Calculated properties

monoclinic Sc₃Ga₂AlN₆ [C2/m, No. 12] by DFT-PBEsol → ρ 5.220 g/cm^3, average nearest-neighbor distance 2.061 Å, a 10.21 Å, unit-cell parameter b 3.109 Å, unit cell dimension c 8.490 Å, lattice parameter β (conventional cell) 114.5 °
cubic La₂YAlO₆ [Fm3̄m, No. 225] by DFT-PBEsol → ρ 6.366 g/cm^3, average nearest-neighbor distance 2.083 Å, a 7.994 Å, average distance from the Y site to its 6 nearest neighbors 2.135 Å
Ni2Sb2S3Se3 [R3] by r²SCAN+rVV10 → ρ 5.345 g/cm^3, average nearest-neighbor distance 2.434 Å, a 6.201 Å, unit cell dimension c 19.43 Å, average distance from the Sb site to its 4 nearest neighbors 2.710 Å
tetragonal VMn₂Al [P4₂/mmc, No. 131] by DFT-PBE (remark: doubtful) → ρ 6.328 g/cm^3, average nearest-neighbor distance 2.498 Å, a 5.831 Å, unit cell dimension c 5.797 Å
double perovskite Ca₂TiSiO₆, +4.5% biaxial strain in the (001) plane by DFT-r2SCAN → ρ 3.870 g/cm^3, average nearest-neighbor distance 1.977 Å, shortest center-to-vertex distance in the O coordination polyhedron 1.721 Å, largest O–ligand distance in the first coordination shell 2.015 Å, lattice strain perpendicular to the (001) planes -2.724 %
La2CoTi3O10 [I-4m2] by DFT-PBEsol → ρ 5.522 g/cm^3, average nearest-neighbor distance 1.973 Å, a 3.788 Å, unit cell dimension c 26.84 Å, average distance from the Co site to its 4 nearest neighbors 2.010 Å
tetragonal NbSiC₂ [P4̄m2, No. 115] by DFT-PBE → ρ 4.820 g/cm^3, average nearest-neighbor distance 1.974 Å, a 3.215 Å, unit cell dimension c 4.835 Å, average distance from the Nb site to its 4 nearest neighbors 2.095 Å
trigonal Ag₂H [P3̄m1, No. 164] by DFT (LDA) → ρ 10.29 g/cm^3, average nearest-neighbor distance 2.095 Å, a 2.889 Å, unit cell dimension c 4.836 Å, average distance from the H site to its 6 nearest neighbors 2.095 Å
tetragonal Sr₂TiNbO₆ [P4/mmm, No. 123] by DFT-PBEsol → ρ 5.509 g/cm^3, average nearest-neighbor distance 2.139 Å, a 5.592 Å, unit cell dimension c 3.971 Å, average distance from the Nb site to its 6 nearest neighbors 1.986 Å
monoclinic In₂GaAlAs₄ [Cm, No. 8] by DFT-PBEsol → ρ 5.137 g/cm^3, average nearest-neighbor distance 2.496 Å, a 27.19 Å, unit-cell parameter b 4.152 Å, unit cell dimension c 7.198 Å, lattice parameter β (conventional cell) 95.09 °
orthorhombic PbRuSe₄ [Cmmm, No. 65] by DFT-PBE → ρ 6.418 g/cm^3, average nearest-neighbor distance 2.546 Å, a 8.878 Å, unit-cell parameter b 8.959 Å, unit cell dimension c 4.061 Å, mean first-shell distance at the Se site 2.728 Å
InP by DFT-PBEsol → ρ 4.778 g/cm^3, average nearest-neighbor distance 2.543 Å, a 5.874 Å, average distance from the In site to its 4 nearest neighbors 2.543 Å [observed: density = 4787 kg/m³ (cubic -43m), a = 5.869 Å (cubic)]